Computed values

At the r²SCAN+rVV10 level, a (110)-oriented surface of antifluorite rubidium selenide (Fm-3m, #225) (outermost layer Rb2Se, subsurface Rb2Se) shows a surface energy of 0.3 J/m². According to r2SCAN, the (10-1) surface of Ca2LaSbO6 (P21/c) (ending in O over O, O and Ca2LaSb) has a surface energy of 1.2 J/m². According to r2SCAN, a (001)-oriented surface of monoclinic barium iridate (BaIrO3) (C2/c, #15) (outermost layer half a layer of Ir, subsurface O) has a surface energy of 1.0 J/m². According to r2SCAN, a (101)-oriented surface of monoclinic CuZnF4 (C2/c, #15) (outermost layer 2 F, subsurface CuZn) has a surface energy of 0.6 J/m². According to r2SCAN, a (010)-oriented surface of orthorhombic TmPdGa2 (Cmcm, #63) (outermost layer Tm, subsurface 2 Ga) has a surface energy of 1.3 J/m². At the r²SCAN+rVV10 level, a (001)-oriented surface of monoclinic Sr2ZnSbN (P2_1/m, #11) (outermost layer Sr, subsurface Sb) shows a surface energy of 0.7 J/m². At the r2SCAN level, a (110)-oriented surface of pyrochlore dysprosium stannate (outermost layer half a layer of O, subsurface half a layer of DySn, half a layer of O and DySnO3) shows a surface energy of 1.4 J/m². At the r2SCAN level, a (001)-oriented surface of tetragonal RuPdAl2 (P4/mmm, #123) (outermost layer half a layer of Pd, subsurface Al) shows a surface energy of 2.1 J/m². According to r2SCAN, the (021) surface of Pd3Be (Cmcm) (ending in Pd over Pd and Be) has a surface energy of 1.8 J/m². According to r²SCAN+U, a (011)-oriented surface of triclinic silver manganese phosphate (AgMnPO4) (P-1, #2) (outermost layer 2 O, subsurface 2 O and Ag2MnP2) has a surface energy of 0.6 J/m². At the r²SCAN+U level, a (121)-oriented surface of perovskite scandium chromite (outermost layer O, subsurface 2 O, O, O, Sc and Sc) shows a surface energy of 1.7 J/m². At the r2SCAN level, the (01-12) surface of Hf3NbC4 (R-3m) (ending in half a plane of Hf over 2 C) shows a surface energy of 3.1 J/m². At the r²SCAN+U level, a (001)-oriented surface of monoclinic HfV2O6 (C2/m, #12) (outermost layer O, subsurface V) shows a surface energy of 0.7 J/m². At the r2SCAN level, the (100) surface of La3AsO3 (C2/m) (ending in O over La) shows a surface energy of 0.6 J/m². According to r2SCAN, the (100) surface of Pd2B (Pnnm) (ending in half a plane of B over 2 Pd) has a surface energy of 1.8 J/m². According to r²SCAN+rVV10, a (0001)-oriented surface of diyttrium carbide electride (R-3m, #166) (outermost layer Y, subsurface C) has a surface energy of 1.0 J/m².